DFT results

With MACE-MPA-0 (machine-learned potential), we obtain for Ni3Co5 (I-4m2) a formation energy from the elements of 0.0 eV atom⁻¹.

Calculations on Mg3Be2SSe4 (I-4m2) with evGW@r²SCAN yield a computed smallest direct gap of 4.673 eV.

Calculations on TaReTe4 (Pmmn) with rev-vdW-DF2 (remark: doubtful) yield a mh* (harmonic average over directions) of 1.406 m_0.

With PET-OMat-S (machine-learned potential), we obtain for VPt4Si5 (P3m1) (+0.8% biaxial strain in the (0001) plane) an average volume per atom of 17 Å3/atom.

With Hartree-Fock, we obtain for C5H9F4Hg2NO2 (P1) a computed smallest direct gap of 12.74 eV.

Calculations on hcp Ru (P6_3/mmc) (uniaxially strained by -0.75% along [11-20]) with EAM (force field) yield an E(ε) − E(0) of 1.124 meV atom⁻¹ and a uniaxial normal stress (compression negative) of -3.506 GPa.

Calculations on YHCl2 (P6_3/mmc) (uniaxially strained by +0.5% along [1-100]) with DFT-LDA yield a CBM effective mass of 0.71 m_0.

Calculations on LuCaSi2 (Amm2) with r²SCAN+D3(BJ) yield a N(E) within ~0.2 eV of EF of 0.476 states/eV per atom and an average electron speed at the Fermi level of 4.279 10⁵ m/s.

With DFT (r2SCAN), we obtain for Cr2W4NbZrN4 (I4mm) (uniaxially strained by -1.2% along [001]) a N(E) within ~0.4 eV of EF of 0.336 states/eV per atom, an E(ε) − E(0) of 2.602 meV atom⁻¹ and a uniaxial normal stress (compression negative) of -5.908 GPa.

Calculations on CuNiO2 (Pmmm) (-0.5% uniaxial strain along [010]) with DFT (PBEsol) yield a N(E) within ~0.4 eV of EF of 0.556 states/eV per atom, an E(ε) − E(0) of 0.151 meV atom⁻¹ and a uniaxial normal stress (compression negative) of -0.901 GPa.

With hybrid DFT (HSE06), we obtain for SnAuLuS3 (Cmcm) a computed smallest direct gap of 1.590 eV.

With MS2, we obtain for Fr2CuF5 (P4/mmm) (remark: doubtful: so small a gap may close between the k-points) a computed VBM–CBM gap of 0.0 eV.

Calculations on GaInSe2 (Fd-3m) with rSCAN (remark: doubtful: it includes the strain energy of another functional's geometry) yield a formation energy from the elements of -0.5 eV atom⁻¹.

With GAM, we obtain for TiGe3 (Cmcm) an average volume per atom of 17 Å3/atom.

Calculations on Nb6MnMg (Pm-3) (-1.6% uniaxial strain along [111]) with DFT (r2SCAN) (remark: doubtful: the average over energy may be far from the value at the Fermi level itself, and can even change the other way) yield a N(E) within ~0.2 eV of EF of 0.704 states/eV per atom.

Calculations on Al7P3AsSb3 (Imm2) with DFT (PBEsol) yield an average volume per atom of 19 Å3/atom.

With MACE-MPA-0 (machine-learned potential), we obtain for MnFe5Ni2 (Pmmm) (remark: without LO-TO splitting) a highest phonon wavenumber at q = 0 (without LO–TO splitting) of 270 1/cm.

Calculations on C2H7N3O2 (P-1) (under 2 GPa pressure) with r²SCAN+rVV10 yield a mh* (harmonic average over directions) of 2.908 m_0.

With DFT (PBEsol), we obtain for Al2In3N4As (Imm2) ((001) plane strained biaxially by +0.8%) an average volume per atom of 15 Å3/atom.

With SCAN+rVV10, we obtain for Li3TaO4 (P-421m) an energy difference ΔE with respect to the Pmn21 ordered configuration of 46.60 meV atom⁻¹.

Calculations on Ga2SiGeO6 (P31m) (at 6 GPa) with DSH yield a computed smallest direct gap of 6.555 eV.

Calculations on HfZrSn2S8 (C2/m) (+1.2% biaxial strain in the (001) plane) with DFT (r2SCAN) yield a longest Sn–X distance (X = first-shell neighbor) of 2.628 angstrom and a relative change in the (001) interplanar spacing of -0.528 %.

With DFT (PBEsol), we obtain for In2SbAs (P-6m2) a N(E) within ~0.4 eV of EF of 0.452 states/eV per atom.

Calculations on Cs2GeClBr3 (Immm) ((001) plane strained biaxially by -2%) with SCAN yield a CBM effective mass of 0.17 m_0.

With DFT (r2SCAN), we obtain for Cr2Ti3Hf2N7 (R3m) a formation energy from the elements of -1.6 eV atom⁻¹.

With DFT (PBEsol), we obtain for In8Cu2AuCo (I4/mmm) a bulk modulus K of 79 GPa.

With r²SCAN+rVV10, we obtain for PbScSe3 (Cmc2_1) an average volume per atom of 27 Å3/atom.

Calculations on RuAsSe (P2_1) with AM05 yield a computed VBM–CBM gap of 0.8 eV.

With SCAN+rVV10, we obtain for La2ScAlO6 (C2/m) a computed VBM–CBM gap of 4.5 eV.

Calculations on BiIn2NiPd (P3m1) with WC yield a computed VBM–CBM gap of 0.0 eV.

With BEEF-vdW, we obtain for AlZn2Ba (Cmcm) a formation energy from the elements of -0.2 eV atom⁻¹.

With GW (G0W0 from r²SCAN), we obtain for Rb2SBr4 (I4/mmm) ([100], [001] shear strain component = +3%) a computed smallest direct gap of 4.409 eV.